Relaxed structures from a DFT study of these cases:
- a 2-atom Zn cluster on Si(100)-(2×1), with one H on each dimer atom
- a single Zn adatom on Si(100)-(2×1), with one H on each dimer atom
- a 3-atom Zn cluster on Si(100)-(2×1), with one H on each dimer atom
- a 4-atom Zn cluster on Si(100)-(2×1), with one H on each dimer atom
- a 5-atom Zn cluster on Si(100)-(2×1), with one H on each dimer atom
- a 6-atom Zn cluster on Si(100)-(2×1), with one H on each dimer atom

They can include metastable forms and reference structures, such as a clean host or a free molecule. Learned potentials proposed many of the starting structures, and made any amorphous part.

A slab (H24Si56Zn2), relaxed in PBEsol with the first 32 atoms held:
82
Lattice="10.8715 0 0 0 10.8715 0 0 0 28.8" pbc="T T F"
H 0.804 0.807 2.006
H 6.238 0.805 2
H 1.911 1.913 2.006
H 7.349 1.916 2
H 3.522 3.525 2.006
H 8.956 3.523 2
H 4.629 4.631 2.006
H 10.066 4.633 2
H 0.802 6.241 2
H 6.24 6.243 2.006
H 7.347 7.349 2.006
H 1.913 7.351 2
H 3.52 8.959 2
H 8.958 8.961 2.006
H 4.631 10.069 2
H 10.064 10.067 2.006
Si -0.001 0.001 2.928
Si 5.434 0.001 2.928
Si 2.716 2.719 2.928
Si 8.152 2.719 2.928
Si -0.001 5.437 2.928
Si 5.434 5.437 2.928
Si 2.716 8.155 2.928
Si 8.152 8.155 2.928
Si 4.076 1.36 4.287
Si 9.511 1.36 4.287
Si 1.358 4.078 4.287
Si 6.793 4.078 4.287
Si 4.076 6.796 4.287
Si 9.511 6.796 4.287
Si 1.358 9.514 4.287
Si 6.793 9.514 4.287
Si 8.129 0.024 5.642
Si 5.457 2.696 5.643
Si 10.849 2.739 5.637
Si 8.173 5.415 5.638
Si 2.697 5.458 5.638
Si 0.021 8.134 5.637
Si 5.412 8.178 5.642
Si 2.74 10.851 5.643
Si 1.362 1.366 6.918
Si 4.069 4.074 6.918
Si 6.796 6.798 6.915
Si 9.509 9.511 6.915
Si 6.794 1.36 7.079
Si 9.511 4.076 7.064
Si 1.36 6.796 7.064
Si 4.075 9.513 7.079
Si 0 0.001 8.224
Si 2.699 2.737 8.246
Si 5.434 5.436 8.224
Si 8.162 8.145 8.237
Si 5.434 0.002 8.474
Si 8.159 2.722 8.47
Si -0.001 5.436 8.451
Si 2.713 8.149 8.47
Si 9.589 1.286 9.71
Si 3.997 1.438 9.704
Si 6.721 4.153 9.707
Si 4.15 6.718 9.71
Si 9.457 6.85 9.748
Si 6.87 9.437 9.706
Si 1.283 9.586 9.707
Si 1.403 4.033 9.77
Si 2.214 0.5 10.92
Si 0.512 2.19 10.937
Si 4.936 3.221 10.92
Si 3.245 4.923 10.937
Si 7.626 5.949 10.929
Si 5.936 7.651 10.921
Si 10.358 8.681 10.929
Si 8.656 10.371 10.921
Zn -0.001 5.438 11.741
H 2.587 0.124 12.329
H 5.311 2.849 12.329
H 5.564 8.022 12.331
H 8.285 10.743 12.331
H 0.133 2.538 12.356
H 2.898 5.303 12.356
H 7.974 5.581 12.356
H 10.726 8.334 12.356
Zn 10.071 6.239 14.136

A slab (H24Si56Zn2), relaxed in rev-vdW-DF2 with the first 32 atoms held:
82
Lattice="10.8715 0 0 0 10.8715 0 0 0 28.8" pbc="T T F"
H 0.804 0.807 2.006
H 6.238 0.805 2
H 1.911 1.913 2.006
H 7.349 1.916 2
H 3.522 3.525 2.006
H 8.956 3.523 2
H 4.629 4.631 2.006
H 10.066 4.633 2
H 0.802 6.241 2
H 6.24 6.243 2.006
H 7.347 7.349 2.006
H 1.913 7.351 2
H 3.52 8.959 2
H 8.958 8.961 2.006
H 4.631 10.069 2
H 10.064 10.067 2.006
Si -0.001 0.001 2.928
Si 5.434 0.001 2.928
Si 2.716 2.719 2.928
Si 8.152 2.719 2.928
Si -0.001 5.437 2.928
Si 5.434 5.437 2.928
Si 2.716 8.155 2.928
Si 8.152 8.155 2.928
Si 4.076 1.36 4.287
Si 9.511 1.36 4.287
Si 1.358 4.078 4.287
Si 6.793 4.078 4.287
Si 4.076 6.796 4.287
Si 9.511 6.796 4.287
Si 1.358 9.514 4.287
Si 6.793 9.514 4.287
Si 8.131 0.022 5.654
Si 5.455 2.699 5.655
Si 10.85 2.74 5.652
Si 8.174 5.416 5.653
Si 2.696 5.457 5.652
Si 0.019 8.133 5.652
Si 5.414 8.176 5.654
Si 2.737 10.852 5.655
Si 1.362 1.367 6.944
Si 4.069 4.074 6.944
Si 6.798 6.798 6.942
Si 9.509 9.51 6.942
Si 6.797 1.363 7.098
Si 9.518 4.083 7.094
Si 1.352 6.79 7.094
Si 4.073 9.511 7.098
Si -0.001 0.002 8.258
Si 2.701 2.735 8.283
Si 5.434 5.436 8.258
Si 8.164 8.143 8.276
Si 5.435 0.001 8.499
Si 8.162 2.726 8.501
Si -0.001 5.437 8.515
Si 2.71 8.145 8.501
Si 4.003 1.432 9.748
Si 6.865 9.442 9.749
Si 9.591 1.291 9.756
Si 1.415 4.021 9.823
Si 6.726 4.155 9.751
Si 4.145 6.716 9.756
Si 9.449 6.858 9.811
Si 1.281 9.582 9.751
Si 2.231 0.481 10.981
Si 0.518 2.18 11.002
Si 4.955 3.205 10.981
Si 3.256 4.918 11.002
Si 7.614 5.954 10.995
Si 5.918 7.667 10.982
Si 10.354 8.693 10.995
Si 8.64 10.389 10.982
Zn 10.863 5.447 12.037
H 2.616 0.091 12.381
H 0.132 2.51 12.42
H 5.344 2.82 12.381
H 2.926 5.304 12.42
H 7.938 5.568 12.415
H 5.536 8.05 12.385
H 10.74 8.368 12.415
H 8.258 10.771 12.385
Zn 10.067 6.233 14.627

A slab (H24Si56Zn3), relaxed in r2SCAN+rVV10 with the first 32 atoms held:
83
Lattice="10.8715 0 0 0 10.8715 0 0 0 28.8" pbc="T T F"
H 0.804 0.807 2.006
H 6.238 0.805 2
H 1.911 1.913 2.006
H 7.349 1.916 2
H 3.522 3.525 2.006
H 8.956 3.523 2
H 4.629 4.631 2.006
H 10.066 4.633 2
H 0.802 6.241 2
H 6.24 6.243 2.006
H 7.347 7.349 2.006
H 1.913 7.351 2
H 3.52 8.959 2
H 8.958 8.961 2.006
H 4.631 10.069 2
H 10.064 10.067 2.006
Si -0.001 0.001 2.928
Si 5.434 0.001 2.928
Si 2.716 2.719 2.928
Si 8.152 2.719 2.928
Si -0.001 5.437 2.928
Si 5.434 5.437 2.928
Si 2.716 8.155 2.928
Si 8.152 8.155 2.928
Si 4.076 1.36 4.287
Si 9.511 1.36 4.287
Si 1.358 4.078 4.287
Si 6.793 4.078 4.287
Si 4.076 6.796 4.287
Si 9.511 6.796 4.287
Si 1.358 9.514 4.287
Si 6.793 9.514 4.287
Si 8.134 0.024 5.642
Si 5.458 2.701 5.643
Si 10.851 2.738 5.648
Si 8.171 5.418 5.648
Si 2.694 5.455 5.642
Si 0.017 8.132 5.642
Si 5.414 8.175 5.65
Si 2.737 10.853 5.65
Si 1.357 1.361 6.934
Si 4.076 4.078 6.92
Si 6.794 6.795 6.934
Si 9.511 9.514 6.92
Si 6.806 1.373 7.072
Si 9.511 4.078 7.079
Si 1.345 6.784 7.072
Si 4.076 9.514 7.084
Si 2.721 2.725 8.247
Si 5.43 5.431 8.247
Si 8.159 8.159 8.247
Si 10.864 10.868 8.247
Si 5.451 0.017 8.464
Si 8.162 2.729 8.495
Si 10.861 5.427 8.495
Si 2.701 8.139 8.464
Si 4.027 1.437 9.711
Si 4.124 6.72 9.711
Si 6.87 9.466 9.711
Si 1.281 9.562 9.711
Si 9.589 1.3 9.775
Si 1.418 4 9.775
Si 6.734 4.156 9.775
Si 9.434 6.856 9.775
Si 2.278 0.441 10.919
Si 5.874 7.716 10.919
Si 0.579 2.14 10.955
Si 4.927 3.221 10.97
Si 3.224 4.935 10.969
Si 7.573 6.017 10.956
Si 10.369 8.663 10.969
Si 8.655 10.365 10.97
Zn 8.56 3.127 11.752
Zn 10.462 5.029 11.754
H 2.655 0.064 12.315
H 5.496 8.094 12.315
H 0.3 2.418 12.407
H 5.29 2.834 12.368
H 2.862 5.322 12.368
H 7.852 5.738 12.407
H 10.757 8.3 12.368
H 8.267 10.728 12.368
Zn 9.512 4.074 13.983

A slab (H24Si56Zn3), relaxed in r2SCAN+rVV10 with the first 32 atoms held:
83
Lattice="10.8715 0 0 0 10.8715 0 0 0 28.8" pbc="T T F"
H 0.804 0.807 2.006
H 6.238 0.805 2
H 1.911 1.913 2.006
H 7.349 1.916 2
H 3.522 3.525 2.006
H 8.956 3.523 2
H 4.629 4.631 2.006
H 10.066 4.633 2
H 0.802 6.241 2
H 6.24 6.243 2.006
H 7.347 7.349 2.006
H 1.913 7.351 2
H 3.52 8.959 2
H 8.958 8.961 2.006
H 4.631 10.069 2
H 10.064 10.067 2.006
Si -0.001 0.001 2.928
Si 5.434 0.001 2.928
Si 2.716 2.719 2.928
Si 8.152 2.719 2.928
Si -0.001 5.437 2.928
Si 5.434 5.437 2.928
Si 2.716 8.155 2.928
Si 8.152 8.155 2.928
Si 4.076 1.36 4.287
Si 9.511 1.36 4.287
Si 1.358 4.078 4.287
Si 6.793 4.078 4.287
Si 4.076 6.796 4.287
Si 9.511 6.796 4.287
Si 1.358 9.514 4.287
Si 6.793 9.514 4.287
Si 8.14 0.02 5.64
Si 5.454 2.707 5.641
Si 10.854 2.741 5.645
Si 8.174 5.42 5.645
Si 2.695 5.454 5.645
Si 0.015 8.133 5.645
Si 5.415 8.167 5.641
Si 2.729 10.854 5.64
Si 1.351 1.355 6.934
Si 4.08 4.084 6.935
Si 6.789 6.79 6.935
Si 9.518 9.518 6.935
Si 6.813 1.379 7.054
Si 9.529 4.096 7.072
Si 1.34 6.778 7.072
Si 4.057 9.495 7.054
Si 2.72 2.716 8.243
Si 8.149 8.158 8.243
Si 10.87 0.001 8.269
Si 5.434 5.437 8.269
Si 5.435 0.001 8.392
Si 8.181 2.748 8.46
Si 10.87 5.437 8.523
Si 2.688 8.126 8.46
Si 4.041 1.395 9.67
Si 6.829 9.479 9.67
Si 9.6 1.345 9.771
Si 1.459 3.977 9.815
Si 6.778 4.166 9.771
Si 4.091 6.708 9.771
Si 9.41 6.897 9.816
Si 1.27 9.529 9.771
Si 2.321 0.405 10.926
Si 5.03 3.114 10.925
Si 5.839 7.76 10.926
Si 8.548 10.469 10.926
Si 0.634 2.09 10.983
Si 3.346 4.802 10.983
Si 7.523 6.072 10.983
Si 10.236 8.784 10.983
Zn 9.046 3.612 11.474
Zn 1.826 7.264 11.475
Zn 0 5.438 11.658
H 2.724 0.043 12.318
H 5.392 2.712 12.318
H 5.477 8.162 12.319
H 8.145 10.831 12.319
H 0.336 2.373 12.422
H 3.062 5.099 12.422
H 7.807 5.774 12.422
H 10.533 8.501 12.422

A slab (H24Si56Zn3), relaxed in r2SCAN+rVV10 with the first 32 atoms held:
83
Lattice="10.8715 0 0 0 10.8715 0 0 0 28.8" pbc="T T F"
H 0.804 0.807 2.006
H 6.238 0.805 2
H 1.911 1.913 2.006
H 7.349 1.916 2
H 3.522 3.525 2.006
H 8.956 3.523 2
H 4.629 4.631 2.006
H 10.066 4.633 2
H 0.802 6.241 2
H 6.24 6.243 2.006
H 7.347 7.349 2.006
H 1.913 7.351 2
H 3.52 8.959 2
H 8.958 8.961 2.006
H 4.631 10.069 2
H 10.064 10.067 2.006
Si -0.001 0.001 2.928
Si 5.434 0.001 2.928
Si 2.716 2.719 2.928
Si 8.152 2.719 2.928
Si -0.001 5.437 2.928
Si 5.434 5.437 2.928
Si 2.716 8.155 2.928
Si 8.152 8.155 2.928
Si 4.076 1.36 4.287
Si 9.511 1.36 4.287
Si 1.358 4.078 4.287
Si 6.793 4.078 4.287
Si 4.076 6.796 4.287
Si 9.511 6.796 4.287
Si 1.358 9.514 4.287
Si 6.793 9.514 4.287
Si 8.134 0.025 5.641
Si 5.458 2.7 5.641
Si 10.849 2.74 5.645
Si 8.173 5.416 5.645
Si 2.693 5.456 5.641
Si 0.017 8.132 5.641
Si 5.414 8.175 5.647
Si 2.737 10.852 5.647
Si 1.356 1.362 6.929
Si 4.075 4.078 6.919
Si 6.795 6.794 6.929
Si 9.511 9.514 6.918
Si 6.807 1.374 7.075
Si 9.511 4.078 7.08
Si 1.344 6.782 7.074
Si 4.076 9.514 7.081
Si 10.862 0.002 8.24
Si 2.716 2.728 8.24
Si 5.435 5.428 8.24
Si 8.161 8.154 8.24
Si 5.45 0.017 8.459
Si 8.163 2.73 8.495
Si 10.859 5.426 8.495
Si 2.701 8.139 8.459
Si 4.024 1.44 9.703
Si 4.127 6.716 9.703
Si 6.873 9.462 9.703
Si 1.278 9.565 9.703
Si 9.596 1.298 9.772
Si 1.42 3.993 9.772
Si 6.731 4.163 9.772
Si 9.427 6.858 9.772
Si 2.281 0.436 10.913
Si 5.87 7.719 10.914
Si 0.59 2.128 10.955
Si 4.925 3.224 10.958
Si 3.227 4.932 10.959
Si 7.562 6.028 10.955
Si 10.366 8.665 10.958
Si 8.657 10.363 10.959
Zn 8.574 3.14 11.816
Zn 10.449 5.015 11.816
H 2.666 0.052 12.304
H 5.487 8.103 12.305
H 0.307 2.411 12.403
H 5.282 2.835 12.356
H 2.87 5.321 12.357
H 7.846 5.743 12.403
H 10.755 8.308 12.356
H 8.269 10.72 12.357
Zn 9.511 4.077 14.085

A slab (H24Si56Zn3), relaxed in PBEsol with the first 32 atoms held:
83
Lattice="10.8715 0 0 0 10.8715 0 0 0 28.8" pbc="T T F"
H 0.804 0.807 2.006
H 6.238 0.805 2
H 1.911 1.913 2.006
H 7.349 1.916 2
H 3.522 3.525 2.006
H 8.956 3.523 2
H 4.629 4.631 2.006
H 10.066 4.633 2
H 0.802 6.241 2
H 6.24 6.243 2.006
H 7.347 7.349 2.006
H 1.913 7.351 2
H 3.52 8.959 2
H 8.958 8.961 2.006
H 4.631 10.069 2
H 10.064 10.067 2.006
Si -0.001 0.001 2.928
Si 5.434 0.001 2.928
Si 2.716 2.719 2.928
Si 8.152 2.719 2.928
Si -0.001 5.437 2.928
Si 5.434 5.437 2.928
Si 2.716 8.155 2.928
Si 8.152 8.155 2.928
Si 4.076 1.36 4.287
Si 9.511 1.36 4.287
Si 1.358 4.078 4.287
Si 6.793 4.078 4.287
Si 4.076 6.796 4.287
Si 9.511 6.796 4.287
Si 1.358 9.514 4.287
Si 6.793 9.514 4.287
Si 8.139 0.019 5.638
Si 5.452 2.706 5.638
Si 10.853 2.741 5.641
Si 8.174 5.42 5.641
Si 2.695 5.455 5.641
Si 0.016 8.133 5.641
Si 5.416 8.168 5.638
Si 2.73 10.855 5.638
Si 1.35 1.356 6.93
Si 4.08 4.086 6.93
Si 6.789 6.788 6.93
Si 9.519 9.518 6.93
Si 6.809 1.376 7.047
Si 4.06 9.498 7.047
Si 9.529 4.096 7.064
Si 1.34 6.779 7.064
Si 2.718 2.718 8.237
Si 8.151 8.156 8.237
Si 10.87 0.001 8.267
Si 5.434 5.437 8.267
Si 5.434 0.001 8.392
Si 8.176 2.744 8.444
Si 2.692 8.131 8.444
Si 10.87 5.437 8.509
Si 4.035 1.4 9.666
Si 6.833 9.474 9.666
Si 9.592 1.343 9.757
Si 1.451 3.985 9.796
Si 6.776 4.159 9.757
Si 4.093 6.715 9.757
Si 9.418 6.89 9.796
Si 1.277 9.532 9.757
Si 2.308 0.419 10.916
Si 5.017 3.128 10.915
Si 5.851 7.747 10.915
Si 8.56 10.456 10.915
Si 0.619 2.103 10.961
Si 3.333 4.816 10.961
Si 7.536 6.058 10.961
Si 10.249 8.772 10.961
Zn 9.057 3.625 11.356
Zn 1.813 7.252 11.357
Zn 0 5.438 11.587
H 2.705 0.059 12.323
H 5.377 2.73 12.322
H 5.492 8.144 12.322
H 8.163 10.816 12.322
H 0.293 2.407 12.406
H 3.029 5.142 12.406
H 7.839 5.733 12.407
H 10.575 8.469 12.407

A slab (H24Si56Zn3), relaxed in rev-vdW-DF2 with the first 32 atoms held:
83
Lattice="10.8715 0 0 0 10.8715 0 0 0 28.8" pbc="T T F"
H 0.804 0.807 2.006
H 6.238 0.805 2
H 1.911 1.913 2.006
H 7.349 1.916 2
H 3.522 3.525 2.006
H 8.956 3.523 2
H 4.629 4.631 2.006
H 10.066 4.633 2
H 0.802 6.241 2
H 6.24 6.243 2.006
H 7.347 7.349 2.006
H 1.913 7.351 2
H 3.52 8.959 2
H 8.958 8.961 2.006
H 4.631 10.069 2
H 10.064 10.067 2.006
Si -0.001 0.001 2.928
Si 5.434 0.001 2.928
Si 2.716 2.719 2.928
Si 8.152 2.719 2.928
Si -0.001 5.437 2.928
Si 5.434 5.437 2.928
Si 2.716 8.155 2.928
Si 8.152 8.155 2.928
Si 4.076 1.36 4.287
Si 9.511 1.36 4.287
Si 1.358 4.078 4.287
Si 6.793 4.078 4.287
Si 4.076 6.796 4.287
Si 9.511 6.796 4.287
Si 1.358 9.514 4.287
Si 6.793 9.514 4.287
Si 8.139 0.021 5.651
Si 5.454 2.706 5.651
Si 10.851 2.744 5.655
Si 8.177 5.418 5.655
Si 2.692 5.456 5.655
Si 0.017 8.13 5.655
Si 5.415 8.168 5.652
Si 2.73 10.853 5.651
Si 1.351 1.359 6.948
Si 4.076 4.084 6.949
Si 6.792 6.79 6.949
Si 9.517 9.515 6.949
Si 6.819 1.386 7.078
Si 9.531 4.098 7.101
Si 1.338 6.776 7.101
Si 4.05 9.488 7.078
Si 10.87 0.001 8.286
Si 2.711 2.725 8.271
Si 5.434 5.437 8.286
Si 8.158 8.149 8.271
Si 5.434 0.001 8.414
Si 8.186 2.753 8.503
Si 2.683 8.122 8.503
Si -0.001 5.437 8.566
Si 4.039 1.397 9.695
Si 6.83 9.477 9.696
Si 9.605 1.333 9.792
Si 6.766 4.172 9.792
Si 4.103 6.703 9.793
Si 1.264 9.541 9.793
Si 1.45 3.986 9.852
Si 9.42 6.888 9.852
Si 2.318 0.414 10.959
Si 0.621 2.098 11.016
Si 5.022 3.118 10.959
Si 3.337 4.815 11.016
Si 7.531 6.06 11.016
Si 5.846 7.756 10.96
Si 10.248 8.777 11.016
Si 8.551 10.461 10.959
Zn 8.873 3.443 11.888
Zn -0.001 5.438 11.949
Zn 1.994 7.435 11.886
H 2.728 0.049 12.36
H 5.388 2.708 12.36
H 5.481 8.166 12.361
H 8.141 10.826 12.36
H 0.331 2.374 12.468
H 3.062 5.105 12.468
H 7.807 5.769 12.468
H 10.537 8.501 12.468

A slab (H24Si56Zn3), relaxed in PBEsol with the first 32 atoms held:
83
Lattice="10.8715 0 0 0 10.8715 0 0 0 28.8" pbc="T T F"
H 0.804 0.807 2.006
H 6.238 0.805 2
H 1.911 1.913 2.006
H 7.349 1.916 2
H 3.522 3.525 2.006
H 8.956 3.523 2
H 4.629 4.631 2.006
H 10.066 4.633 2
H 0.802 6.241 2
H 6.24 6.243 2.006
H 7.347 7.349 2.006
H 1.913 7.351 2
H 3.52 8.959 2
H 8.958 8.961 2.006
H 4.631 10.069 2
H 10.064 10.067 2.006
Si -0.001 0.001 2.928
Si 5.434 0.001 2.928
Si 2.716 2.719 2.928
Si 8.152 2.719 2.928
Si -0.001 5.437 2.928
Si 5.434 5.437 2.928
Si 2.716 8.155 2.928
Si 8.152 8.155 2.928
Si 4.076 1.36 4.287
Si 9.511 1.36 4.287
Si 1.358 4.078 4.287
Si 6.793 4.078 4.287
Si 4.076 6.796 4.287
Si 9.511 6.796 4.287
Si 1.358 9.514 4.287
Si 6.793 9.514 4.287
Si 8.132 0.024 5.637
Si 5.457 2.699 5.637
Si 10.85 2.739 5.64
Si 8.172 5.417 5.64
Si 2.694 5.457 5.637
Si 0.019 8.132 5.637
Si 5.413 8.177 5.644
Si 2.738 10.851 5.644
Si 1.356 1.361 6.923
Si 4.075 4.078 6.912
Si 6.795 6.795 6.923
Si 9.511 9.514 6.912
Si 6.801 1.368 7.067
Si 9.511 4.078 7.067
Si 1.349 6.788 7.067
Si 4.075 9.514 7.079
Si 10.862 0.002 8.233
Si 2.716 2.728 8.233
Si 5.435 5.428 8.233
Si 8.161 8.154 8.233
Si 5.446 0.013 8.457
Si 8.159 2.727 8.472
Si 10.863 5.43 8.471
Si 2.704 8.143 8.457
Si 4.018 1.44 9.698
Si 4.132 6.717 9.698
Si 6.873 9.457 9.698
Si 1.278 9.571 9.698
Si 9.586 1.3 9.751
Si 1.418 4.003 9.751
Si 6.732 4.153 9.751
Si 9.437 6.857 9.751
Si 2.258 0.459 10.905
Si 0.567 2.151 10.933
Si 4.923 3.227 10.94
Si 3.228 4.929 10.94
Si 7.584 6.005 10.933
Si 5.892 7.697 10.904
Si 10.362 8.666 10.94
Si 8.66 10.362 10.94
Zn 8.568 3.136 11.699
Zn 10.454 5.021 11.698
H 2.634 0.083 12.314
H 5.516 8.073 12.313
H 0.258 2.46 12.392
H 5.289 2.845 12.351
H 2.861 5.311 12.351
H 7.892 5.698 12.392
H 10.744 8.3 12.351
H 8.278 10.728 12.351
Zn 9.51 4.081 13.959

A slab (H24Si56Zn3), relaxed in rev-vdW-DF2 with the first 32 atoms held:
83
Lattice="10.8715 0 0 0 10.8715 0 0 0 28.8" pbc="T T F"
H 0.804 0.807 2.006
H 6.238 0.805 2
H 1.911 1.913 2.006
H 7.349 1.916 2
H 3.522 3.525 2.006
H 8.956 3.523 2
H 4.629 4.631 2.006
H 10.066 4.633 2
H 0.802 6.241 2
H 6.24 6.243 2.006
H 7.347 7.349 2.006
H 1.913 7.351 2
H 3.52 8.959 2
H 8.958 8.961 2.006
H 4.631 10.069 2
H 10.064 10.067 2.006
Si -0.001 0.001 2.928
Si 5.434 0.001 2.928
Si 2.716 2.719 2.928
Si 8.152 2.719 2.928
Si -0.001 5.437 2.928
Si 5.434 5.437 2.928
Si 2.716 8.155 2.928
Si 8.152 8.155 2.928
Si 4.076 1.36 4.287
Si 9.511 1.36 4.287
Si 1.358 4.078 4.287
Si 6.793 4.078 4.287
Si 4.076 6.796 4.287
Si 9.511 6.796 4.287
Si 1.358 9.514 4.287
Si 6.793 9.514 4.287
Si 8.134 0.025 5.651
Si 5.459 2.701 5.651
Si 10.849 2.74 5.656
Si 8.173 5.416 5.656
Si 2.693 5.455 5.651
Si 0.017 8.13 5.651
Si 5.415 8.175 5.656
Si 2.736 10.853 5.656
Si 1.356 1.362 6.948
Si 4.076 4.078 6.936
Si 6.795 6.794 6.948
Si 9.511 9.514 6.936
Si 6.812 1.378 7.094
Si 9.511 4.078 7.102
Si 1.339 6.778 7.094
Si 4.075 9.514 7.096
Si 10.86 0.003 8.268
Si 2.714 2.73 8.268
Si 5.437 5.426 8.268
Si 8.163 8.152 8.268
Si 5.452 0.019 8.479
Si 8.166 2.732 8.531
Si 10.857 5.423 8.531
Si 2.699 8.137 8.479
Si 4.028 1.438 9.734
Si 4.123 6.718 9.734
Si 6.871 9.466 9.734
Si 1.28 9.561 9.734
Si 9.598 1.297 9.807
Si 1.421 3.991 9.807
Si 6.731 4.165 9.807
Si 9.424 6.858 9.808
Si 2.286 0.432 10.95
Si 0.591 2.127 11
Si 4.927 3.221 11.001
Si 3.225 4.935 11.001
Si 7.561 6.029 11.001
Si 5.865 7.724 10.95
Si 10.368 8.662 11.001
Si 8.655 10.365 11.001
Zn 8.532 3.098 12.044
Zn 10.489 5.055 12.046
H 2.676 0.042 12.35
H 5.474 8.114 12.35
H 5.284 2.825 12.408
H 2.867 5.331 12.408
H 10.765 8.306 12.408
H 8.258 10.722 12.408
H 0.312 2.404 12.458
H 7.836 5.752 12.46
Zn 9.503 4.082 14.463

A slab (H24Si56Zn4), relaxed in r2SCAN+rVV10 with the first 32 atoms held:
84
Lattice="10.8715 0 0 0 10.8715 0 0 0 28.8" pbc="T T F"
H 0.804 0.807 2.006
H 6.238 0.805 2
H 1.911 1.913 2.006
H 7.349 1.916 2
H 3.522 3.525 2.006
H 8.956 3.523 2
H 4.629 4.631 2.006
H 10.066 4.633 2
H 0.802 6.241 2
H 6.24 6.243 2.006
H 7.347 7.349 2.006
H 1.913 7.351 2
H 3.52 8.959 2
H 8.958 8.961 2.006
H 4.631 10.069 2
H 10.064 10.067 2.006
Si -0.001 0.001 2.928
Si 5.434 0.001 2.928
Si 2.716 2.719 2.928
Si 8.152 2.719 2.928
Si -0.001 5.437 2.928
Si 5.434 5.437 2.928
Si 2.716 8.155 2.928
Si 8.152 8.155 2.928
Si 4.076 1.36 4.287
Si 9.511 1.36 4.287
Si 1.358 4.078 4.287
Si 6.793 4.078 4.287
Si 4.076 6.796 4.287
Si 9.511 6.796 4.287
Si 1.358 9.514 4.287
Si 6.793 9.514 4.287
Si 8.135 0.017 5.642
Si 5.451 2.7 5.64
Si 2.701 5.455 5.642
Si 0.018 8.138 5.64
Si 5.417 8.172 5.644
Si 2.733 10.856 5.642
Si 10.852 2.737 5.654
Si 8.171 5.418 5.651
Si 1.362 1.356 6.941
Si 4.074 4.073 6.929
Si 6.792 6.798 6.937
Si 9.516 9.514 6.93
Si 6.781 1.349 7.058
Si 9.51 4.078 7.084
Si 1.369 6.808 7.06
Si 4.074 9.516 7.054
Si 2.735 2.705 8.261
Si 5.425 5.436 8.252
Si 8.15 8.166 8.254
Si 0.011 10.856 8.261
Si 8.133 2.699 8.458
Si 0.017 5.456 8.457
Si 2.728 8.17 8.472
Si 5.42 10.863 8.469
Si 9.559 1.279 9.709
Si 1.438 4.029 9.705
Si 6.714 4.121 9.714
Si 9.466 6.875 9.712
Si 4.018 1.397 9.816
Si 4.141 6.743 9.783
Si 6.842 9.452 9.786
Si 1.319 9.574 9.815
Si 0.427 2.291 10.919
Si 7.717 5.871 10.917
Si 2.119 0.599 10.985
Si 4.932 3.231 10.985
Si 3.215 4.931 10.973
Si 6.027 7.562 10.954
Si 10.358 8.656 10.984
Si 8.657 10.372 10.977
Zn 3.069 8.518 11.635
Zn 5.076 10.528 11.62
H 0.053 2.668 12.315
H 8.079 5.51 12.321
H 2.415 0.299 12.425
H 5.324 2.885 12.386
H 2.819 5.29 12.371
H 5.773 7.823 12.425
H 10.707 8.263 12.384
H 8.297 10.766 12.375
Zn 3.879 7.725 13.994
Zn 5.625 9.68 14.022

A slab (H24Si56Zn4), relaxed in r2SCAN+rVV10 with the first 32 atoms held:
84
Lattice="10.8715 0 0 0 10.8715 0 0 0 28.8" pbc="T T F"
H 0.804 0.807 2.006
H 6.238 0.805 2
H 1.911 1.913 2.006
H 7.349 1.916 2
H 3.522 3.525 2.006
H 8.956 3.523 2
H 4.629 4.631 2.006
H 10.066 4.633 2
H 0.802 6.241 2
H 6.24 6.243 2.006
H 7.347 7.349 2.006
H 1.913 7.351 2
H 3.52 8.959 2
H 8.958 8.961 2.006
H 4.631 10.069 2
H 10.064 10.067 2.006
Si -0.001 0.001 2.928
Si 5.434 0.001 2.928
Si 2.716 2.719 2.928
Si 8.152 2.719 2.928
Si -0.001 5.437 2.928
Si 5.434 5.437 2.928
Si 2.716 8.155 2.928
Si 8.152 8.155 2.928
Si 4.076 1.36 4.287
Si 9.511 1.36 4.287
Si 1.358 4.078 4.287
Si 6.793 4.078 4.287
Si 4.076 6.796 4.287
Si 9.511 6.796 4.287
Si 1.358 9.514 4.287
Si 6.793 9.514 4.287
Si 8.131 0.018 5.641
Si 5.451 2.697 5.641
Si 10.848 2.737 5.644
Si 8.17 5.414 5.644
Si 2.699 5.459 5.643
Si 0.021 8.137 5.643
Si 5.418 8.177 5.641
Si 2.739 10.856 5.641
Si 1.359 1.359 6.928
Si 4.075 4.077 6.928
Si 6.793 6.797 6.928
Si 9.51 9.514 6.928
Si 6.776 1.343 7.07
Si 9.495 4.062 7.076
Si 1.372 6.81 7.074
Si 4.094 9.532 7.071
Si 2.714 2.72 8.249
Si 5.432 5.439 8.246
Si 8.154 8.153 8.249
Si 0.001 10.87 8.246
Si 10.869 5.436 8.432
Si 5.436 0.003 8.515
Si 8.121 2.687 8.472
Si 2.747 8.185 8.467
Si 9.555 1.275 9.75
Si 1.402 4.03 9.693
Si 6.709 4.122 9.75
Si 9.463 6.84 9.693
Si 3.995 1.442 9.783
Si 4.152 6.752 9.754
Si 6.875 9.433 9.784
Si 1.314 9.59 9.754
Si 2.136 0.589 10.947
Si 0.441 2.28 10.931
Si 4.84 3.304 10.947
Si 3.146 4.996 10.935
Si 7.714 5.879 10.931
Si 6.022 7.574 10.947
Si 10.43 8.584 10.935
Si 8.738 10.278 10.947
Zn 6.364 0.931 11.579
Zn 4.606 10.044 11.575
Zn 8.163 2.729 11.663
Zn 2.804 8.241 11.653
H 0.124 2.643 12.347
H 2.776 5.323 12.345
H 8.077 5.562 12.347
H 10.757 8.214 12.345
H 2.412 0.31 12.393
H 5.128 3.024 12.392
H 5.743 7.85 12.393
H 8.458 10.566 12.392
